DFT results

We ran HISS on a two-dimensional crystal of Bi2OS2 and found that its calculated widest gap near the Fermi level is 3.084 eV and its calculated gap between filled and empty levels is 3.084 eV.
When NiGaSi2O6 (space group R3) is calculated with HSE12, the magnetic moment is 0.10 μB per atom.
We ran DFT (r2SCAN) on Ca2MnN3 (space group P-1) (remark: doubtful; without LO-TO splitting) and found that its highest zone-center phonon is 877 cm⁻¹.
When the (101) surface of Ti5RhPd4 (space group P4/mmm) (8.4 Å film) is calculated with r²SCAN-L (remark: doubtful: it includes the strain energy of another functional's geometry), the surface energy is 2.02 J/m².
We ran DFT (PBEsol) on the (100) facet of Ba2SrAg (space group Pnma) (d_slab = 12.7 Å) and found that its density of states within about 0.2 eV of the Fermi level is 1.277 states/eV per atom.
When a two-dimensional crystal of ordered Zr0.5Ti0.5Se2 (space group C2/m) (layer number N = 1) is calculated with rev-vdW-DF2, the cleavage energy is 0.37 J/m².
We ran DFT (PBEsol) on the (11-20) facet of MgLuAlO4 (space group R3m) (d_slab = 8.4 Å) and found that its calculated smallest direct gap is 3.250 eV.
We ran DFT (PBEsol) on the (001) facet of ordered Rb0.5Li0.5Br (space group P4/nmm) (d_slab = 9.6 Å) and found that its electron affinity is 1.82 eV.
We ran DFT (r2SCAN) on RuPt (space group P4/nmm) and found that its calculated band gap is 0.00 eV.
We ran hybrid DFT (HSE06) on a neutral Sb-on-S antisite (next to 1 Cu and 1 S) in Rb2Ba3Cu2Sb2S10 (space group C2/m) (38-atom cell, from the pure elements) (remark: doubtful: it includes the strain energy of another functional's geometry) and found that its formation energy is 1.82 eV.
We ran mBEEF on the (001) facet of SnGe2 (space group I41/amd) (H-terminated 18.0 Å slab) and found that its ionization energy is 4.73 eV.
We ran DFT (LDA) on ordered Ti2GaSn1.5Ge1.5 (space group Cm) (remark: doubtful: it includes the strain energy of another functional's geometry) and found that its energy of mixing from Ti2GaGe3 and Ti2GaSn3 in the Amm2 structure is 45.32 meV/atom.